Crystal & Space group & Case & Theory & Remark & Isotropic hf interaction constant a of ⁶⁹Ga [MHz] & b(⁶⁹Ga) (axial hf term, A∥ = a + 2b) [MHz] \\
\hline
hexagonal gallium nitride & - & (Mg_Ga–V_N) defect complex, charge +1, spin 1/2, about Cs symmetry, nucleus: Ga with 4 N at 1.93 to 2.00 Å, 6.25 Å from the atom with the most spin & PBEsol on HSE06 geometries & this charge is never the stable one; rough, as it's sensitive to the k-mesh; the isotropic part lacks core polarization & 33.7 & 1.44 \\
beta-gallium oxide & C2/m, No. 12 & point defect Cᵢ, charge +3, spin 1/2, about Cs symmetry, nucleus: Ga with 6 O at 1.92 to 2.10 Å, 4.59 Å from the atom with the most spin & DD-PBE0 on HSE06 geometries & this charge is never the stable one; the isotropic part lacks core polarization & 19.9 & 1.01 \\
InGaZnO4 & P2/m & vacancy of Zn next to a vacancy of Zn, Ga and Zn ordered in rows, charge -1, spin 1/2, about C1 symmetry, nucleus: Ga with 4 O at 1.83 to 1.88 Å, 3.96 Å from the atom with the most spin & DD-PBE0 on HSE06 geometries & the isotropic part lacks core polarization & 0.52 & 0.50 \\
cubic gallium arsenide & - & (V_As–V_Ga) defect complex, charge -1, spin 1/2, about Cs symmetry, nucleus: Ga with 4 As at 2.46 Å, 4.03 Å from the atom with the most spin, mean of 2 alike & DD-PBE0 on HSE06 geometries & this charge is never the stable one; the isotropic part lacks core polarization & 72.5 & 4.38 \\